Simulation summary

## monoclinic MoRe₂Te₈W (space group No. 6), P = 1.5 GPa
PBE+D3(BJ) results
mean density of states in a window of roughly ±0.4 eV centred on EF: 0.410 states/eV per atom

## monoclinic CSi₂ (space group No. 12)
PBEsol results
mean density of states in a window of roughly ±0.4 eV centred on EF: 0.290 states/eV per atom

## Au2In6Bi (space group P-3m1)
PBEsol results
mean density of states in a window of roughly ±0.4 eV centred on EF: 0.386 states/eV per atom

## orthorhombic niobium dioxide (space group No. 74)
PBEsol results
mean density of states in a window of roughly ±0.4 eV centred on EF: 0.234 states/eV per atom

## monoclinic HfSi₂Zr (space group No. 14)
r²SCAN+SOC results
mean density of states in a window of roughly ±0.4 eV centred on EF: 0.257 states/eV per atom

## orthorhombic Te₄TiZr (space group No. 36)
optB88-vdW results
mean density of states in a window of roughly ±0.4 eV centred on EF: 0.640 states/eV per atom

## monoclinic CHfMoN (space group No. 6)
LAK results
mean density of states in a window of roughly ±0.4 eV centred on EF: 0.323 states/eV per atom

## MgCo6Si4Ge2 (space group P3m1), -2% biaxial strain in the (0001) plane
optB86b-vdW results
mean density of states in a window of roughly ±0.4 eV centred on EF: 0.512 states/eV per atom

## orthorhombic Hf₇Si₈Zr (space group No. 47)
PBE results
mean density of states in a window of roughly ±0.4 eV centred on EF: 0.515 states/eV per atom

## orthorhombic Nb₃S₈V (space group No. 25)
PBEsol results
mean density of states in a window of roughly ±0.4 eV centred on EF: 0.623 states/eV per atom
spin polarization near the Fermi level: -5.93 %
highest spin magnetic moment among all atomic sites: 0.986 μB

## hessite (silver telluride), +1.5% shear deformation between [010] and [100]
PBE results
remark: doubtful
mean density of states in a window of roughly ±0.4 eV centred on EF: 0.079 states/eV per atom

## thiospinel FeNi₂S₄
r2SCAN results
mean density of states in a window of roughly ±0.4 eV centred on EF: 0.509 states/eV per atom

## orthorhombic Mo₂NbSe₈W (space group No. 25), (010)-plane biaxial strain: +3%, cell clamped out of plane
PBE+D3(BJ) results
remark: doubtful
mean density of states in a window of roughly ±0.4 eV centred on EF: 0.270 states/eV per atom

## monoclinic In₃Li₅O₄ (space group No. 12)
PBE results
mean density of states in a window of roughly ±0.4 eV centred on EF: 0.153 states/eV per atom

## orthorhombic Mo₃ReS₈ (space group No. 44), -2.4% [100] uniaxial strain
PBE+D3(BJ) results
mean density of states in a window of roughly ±0.4 eV centred on EF: 0.220 states/eV per atom
E_strained − E_unstrained: 6.119 meV atom⁻¹
applied uniaxial stress (σ > 0 for tension): -4.961 GPa

## cubic iron dioxide (space group No. 227)
PBE results
mean density of states in a window of roughly ±0.4 eV centred on EF: 0.691 states/eV per atom
spin polarization near the Fermi level: -99.52 %
highest spin magnetic moment among all atomic sites: 1.802 μB

## monoclinic B₃FeNi₃ (space group No. 9), (001)-plane biaxial strain: +1.6%
PBE results
mean density of states in a window of roughly ±0.4 eV centred on EF: 0.595 states/eV per atom
spin polarization near the Fermi level: -18.49 %
highest spin magnetic moment among all atomic sites: 1.276 μB
E_strained − E_unstrained: 5.712 meV atom⁻¹
half-trace of the in-plane stress tensor (compression negative): 6.559 GPa

## tetragonal Al₄Co₁₅ (space group No. 123), (001)-plane biaxial strain: -3%
PBEsol results
mean density of states in a window of roughly ±0.4 eV centred on EF: 1.438 states/eV per atom
spin polarization near the Fermi level: -64.68 %
highest spin magnetic moment among all atomic sites: 1.799 μB
E_strained − E_unstrained: 4.589 meV atom⁻¹
half-trace of the in-plane stress tensor (compression negative): -2.848 GPa

## monoclinic HfNbO₄ (space group No. 7)
r2SCAN results
mean density of states in a window of roughly ±0.4 eV centred on EF: 0.394 states/eV per atom

## TaCoAl10 (space group R-3), -0.8% biaxial strain in the (0001) plane
WC results
mean density of states in a window of roughly ±0.4 eV centred on EF: 0.352 states/eV per atom

## cubic osmium diselenide (space group No. 205)
r2SCAN results
mean density of states in a window of roughly ±0.4 eV centred on EF: 0.062 states/eV per atom

## monoclinic HfSi₈TiV₂ (space group No. 8), (001)-plane biaxial strain: +0.5%
PBEsol results
mean density of states in a window of roughly ±0.4 eV centred on EF: 0.473 states/eV per atom
E_strained − E_unstrained: 0.488 meV atom⁻¹
half-trace of the in-plane stress tensor (compression negative): 1.152 GPa

## CaMgCuS3 (space group P-6)
PBEsol results
remark: doubtful
mean density of states in a window of roughly ±0.4 eV centred on EF: 0.508 states/eV per atom

## NiAs-type chromium antimonide (space group No. 194), ferromagnetic (0001) planes stacked antiferromagnetically
PBEsol results
mean density of states in a window of roughly ±0.4 eV centred on EF: 0.418 states/eV per atom
highest spin magnetic moment among all atomic sites: 2.759 μB
experiment: CrSb (P63/mmc): ordered moment 2.7 μB (for Cr, 298 K, neutron diffraction)

## trigonal Ba₂Fe₃LaO₉ (space group No. 164)
SCAN results
mean density of states in a window of roughly ±0.4 eV centred on EF: 0.222 states/eV per atom
spin polarization near the Fermi level: -12.28 %
highest spin magnetic moment among all atomic sites: 3.431 μB

## monoclinic Mo₂SeTe₇W₂ (space group No. 6), (001)-plane biaxial strain: -1%
PBE+D3(BJ) results
mean density of states in a window of roughly ±0.4 eV centred on EF: 0.327 states/eV per atom
E_strained − E_unstrained: 1.869 meV atom⁻¹
half-trace of the in-plane stress tensor (compression negative): -1.308 GPa

## trigonal S₃Sn₂Te (space group No. 156), (0001)-plane biaxial strain: +1.2%
PBE+D3(BJ) results
mean density of states in a window of roughly ±0.4 eV centred on EF: 0.254 states/eV per atom
E_strained − E_unstrained: 2.307 meV atom⁻¹
half-trace of the in-plane stress tensor (compression negative): 1.339 GPa

## HfTi2VO8 (space group P2), -2% uniaxial strain along [010]
PBE results
remark: doubtful
mean density of states in a window of roughly ±0.4 eV centred on EF: 0.258 states/eV per atom
spin polarization near the Fermi level: 92.60 %

## trigonal C₃Ge₃Si₄Zr₂ (space group No. 156)
LDA results
mean density of states in a window of roughly ±0.4 eV centred on EF: 0.309 states/eV per atom

## trigonal CGe₅Pb₂Si₄ (space group No. 156), P = 1.5 GPa
r2SCAN results
mean density of states in a window of roughly ±0.4 eV centred on EF: 0.307 states/eV per atom

## monoclinic CrO₂Pd (space group No. 12), -3% [010] uniaxial strain
LDA results
remark: doubtful: the average over energy may be far from the value at the Fermi level itself, and can even change the other way
mean density of states in a window of roughly ±0.4 eV centred on EF: 0.441 states/eV per atom

## monoclinic MoNb₂O₈Ti (space group No. 8)
r2SCAN results
remark: not the ground state
mean density of states in a window of roughly ±0.4 eV centred on EF: 0.238 states/eV per atom
spin polarization near the Fermi level: 32.01 %
highest spin magnetic moment among all atomic sites: 1.318 μB